Calculated properties

When a vacancy on the In sublattice (V_In) in rhombohedral indium monotelluride (InTe) (space group R3m, No. 160) (site 3a at 0 0 0.1) is calculated with HSE06 (remark: further charges may be stable), the transition level above valence band (0/-1) is 0.03 eV and the transition level below conduction band (0/-1) is 0.99 eV.
When Se on Mo's site in 3R-MoSeS (space group R3m) is calculated with r2SCAN+rVV10 with HSE06 band edges, the zero phonon line (electron capture at charge 0) is 0.78 eV, the relaxation energy (electron capture at charge 0) is 0.04 eV, the emission peak if radiative (electron capture at charge 0) is 0.74 eV and the emission width at 300 K (electron capture at charge 0) is 0.11 eV.
We ran r2SCAN with HSE06 band edges on a Ta-on-Ge antisite defect (Ta_Ge) in monoclinic GeTa2O6 (space group Cc, No. 9) and found that its zero phonon line (hole capture at charge +2) is 1.79 eV, its relaxation energy (hole capture at charge +2) is 0.82 eV, its mean phonon energy (hole capture at charge +2) is 83 meV, its lower bound on the Huang Rhys factor (hole capture at charge +2) is 9.9, its classical barrier to nonradiative capture (hole capture at charge +2) is 0.28 eV and its emission peak if radiative (hole capture at charge +2) is 0.96 eV.
We ran r2SCAN+rVV10 on a small electron polaron in trigonal YCuTe2 (space group P3m1, No. 156) (remark: no self-trapped carrier was found) and found that its trapping energy is 0.00 eV.